First-principles data

## bare W(100), one impact of a neutral 25 eV He atom, incident along the normal, on a line that passes 0.77 Å from W at the top and 1.23 Å from W 1.5 Å below the top, slab at 0 K, depths below the host's highest atom, negative above it
r²SCAN molecular dynamics results
remark: one trajectory, not a mean
kinetic energy of the slab (at 0.4 fs): 0.00 eV
kinetic energy of the slab (at 2.2 fs): 0.00 eV
kinetic energy of the slab (at 4.1 fs): 0.00 eV
kinetic energy of the slab (at 6 fs): 0.00 eV
kinetic energy of the slab (at 8.1 fs): 0.05 eV
kinetic energy of the slab (at 10.4 fs): 0.62 eV

## clean (-111) surface of monoclinic HfO<sub>2</sub>, one impact of a neutral 5 eV F atom, incident along the normal, aimed at a point 0.1 Å from the highest Hf atom, on a line that passes 1.69 Å from O at the top and 0.10 Å from Hf 0.9 Å below the top, slab at 0 K, depths below the host's highest atom, negative above it
r²SCAN molecular dynamics results
remark: the total energy wasn't well conserved; one trajectory, not a mean
kinetic energy of the slab (at 49.2 fs): 1.96 eV
kinetic energy of the slab (at 60.7 fs): 1.53 eV
kinetic energy of the slab (at 74.4 fs): 1.12 eV
kinetic energy of the slab (at 115.4 fs): 1.40 eV

## adsorbate-free Mo(110), one impact of a neutral 5 eV H atom, projectile launched perpendicular to the surface, aimed to miss top-layer molybdenum by 0.87 Å and molybdenum 2.1 Å deep by 0.84 Å, 0 K substrate, depths taken from the highest host atom, negative above it
r²SCAN molecular dynamics results
remark: the total energy wasn't well conserved; one trajectory, not a mean; leaves out the loss to the electrons, which may be larger
kinetic energy of the slab (at 0.3 fs): 0.00 eV
kinetic energy of the slab (at 2.1 fs): 0.00 eV
kinetic energy of the slab (at 3.8 fs): 0.00 eV
kinetic energy of the slab (at 5.6 fs): 0.01 eV
kinetic energy of the slab (at 5.9 fs): 0.01 eV
kinetic energy of the slab (at 7.7 fs): 0.08 eV

## adsorbate-free Pt(111), one impact of a neutral 4 eV Xe atom, incidence angle 45° from the surface normal, impact parameters 1.09 and 1.00 Å to two top-layer Pt atoms, slab at 0 K, depth measured from the topmost host atom, positive inward
r²SCAN molecular dynamics results
remark: one trajectory, not a mean
kinetic energy of the slab (at 1.3 fs): 0.00 eV
kinetic energy of the slab (at 27.2 fs): 0.00 eV
kinetic energy of the slab (at 53.7 fs): 0.00 eV
kinetic energy of the slab (at 80.2 fs): 0.00 eV
kinetic energy of the slab (at 107.4 fs): 0.01 eV
kinetic energy of the slab (at 136.6 fs): 0.13 eV

## clean Si(100)-p(2×2) with buckled dimers, one impact of a neutral 25 eV Ar atom, θ<sub>i</sub> = 0° from the normal, aim point 0.1 Å off the topmost Si, impact parameter b = 0.10 Å (top Si) and 1.82 Å (Si, 1.4 Å deep), T<sub>slab</sub> = 0 K, depth = 0 at the topmost host atom, positive downward
r²SCAN molecular dynamics results
remark: one trajectory, not a mean
kinetic energy of the slab (at 57.2 fs): 13.94 eV
kinetic energy of the slab (at 98.5 fs): 8.45 eV
kinetic energy of the slab (at 182.1 fs): 6.38 eV
kinetic energy of the slab (at 260.1 fs): 5.85 eV
kinetic energy of the slab (at 323.1 fs): 5.52 eV
kinetic energy of the slab (at 383.1 fs): 6.38 eV

## graphite(0001) surface, one impact of a neutral 42 eV Ar atom, incident along the normal, aimed at a point 0.1 Å from the highest C atom, on a line that passes 0.10 Å from C at the top and 1.36 Å from C at the top, slab at 0 K, depths below the host's highest atom, negative above it
r²SCAN molecular dynamics results
remark: one trajectory, not a mean
kinetic energy of the slab (at 0.9 fs): 0.00 eV
kinetic energy of the slab (at 5.5 fs): 0.00 eV
kinetic energy of the slab (at 10.1 fs): 0.04 eV
kinetic energy of the slab (at 15 fs): 0.96 eV
kinetic energy of the slab (at 19.8 fs): 7.65 eV
kinetic energy of the slab (at 22.3 fs): 14.43 eV

## adsorbate-free Cu(111), one impact of a neutral 15 eV Ar atom, 0° off-normal, 0 K slab, initial line of flight 0.71 and 1.90 Å from two Cu atoms of the top layer, depth z positive into the slab from the outermost host atom
r²SCAN molecular dynamics results
remark: one trajectory, not a mean
kinetic energy of the slab (at 1.3 fs): 0.00 eV
kinetic energy of the slab (at 8.9 fs): 0.00 eV
kinetic energy of the slab (at 16.6 fs): 0.00 eV
kinetic energy of the slab (at 24.4 fs): 0.01 eV
kinetic energy of the slab (at 33.1 fs): 0.80 eV
kinetic energy of the slab (at 35.2 fs): 1.94 eV

## Si<sub>0.5</sub>Ge<sub>0.5</sub>(100)-2×1 passivated with one chlorine atom per dimer atom, one impact of a neutral 50 eV Ar atom, incident along the normal, aimed at a point 0.1 Å from the middle of the widest gap between the top atoms, on a line that passes 1.85 Å from Ge 1.2 Å below the top and 0.23 Å from Ge 2.5 Å below the top, slab at 0 K, depths below the host's highest atom, negative above it
r²SCAN molecular dynamics results
remark: one trajectory, not a mean
kinetic energy of the slab (at 0.8 fs): 0.00 eV
kinetic energy of the slab (at 5 fs): 0.00 eV
kinetic energy of the slab (at 9.2 fs): 0.00 eV
kinetic energy of the slab (at 13.4 fs): 0.01 eV
kinetic energy of the slab (at 17.6 fs): 0.04 eV
kinetic energy of the slab (at 21.9 fs): 0.10 eV

## rearranged form of amorphous SiO2 with F, one impact of a neutral 15 eV Ar atom, normally incident, aimed 0.56 Å from F at depth 1.4 Å and 0.92 Å from Si at depth 2.3 Å, substrate temperature 0 K, depths relative to the highest substrate atom, negative above it
r²SCAN molecular dynamics results
remark: the total energy wasn't well conserved; one trajectory, not a mean; a learned potential made the glass
kinetic energy of the slab (at 1.3 fs): 0.00 eV
kinetic energy of the slab (at 8.9 fs): 0.00 eV
kinetic energy of the slab (at 16.7 fs): 0.10 eV
kinetic energy of the slab (at 23.8 fs): 2.41 eV
kinetic energy of the slab (at 27.8 fs): 5.96 eV
kinetic energy of the slab (at 47.5 fs): 5.80 eV

## Si<sub>3</sub>N<sub>4</sub> (amorphous, rearranged, with NH<sub>2</sub> and NH), one impact of a neutral 25 eV Ar atom, normally incident, aimed 1.12 Å from N at depth 4.2 Å and 0.41 Å from Si at depth 5.2 Å, substrate temperature 0 K, depths relative to the highest substrate atom, negative above it
r²SCAN molecular dynamics results
remark: the total energy wasn't well conserved; one trajectory, not a mean; a learned potential made the glass
kinetic energy of the slab (at 1.2 fs): 0.00 eV
kinetic energy of the slab (at 7.1 fs): 0.00 eV
kinetic energy of the slab (at 13 fs): 0.01 eV
kinetic energy of the slab (at 19 fs): 0.05 eV
kinetic energy of the slab (at 25 fs): 0.09 eV
kinetic energy of the slab (at 31.1 fs): 0.14 eV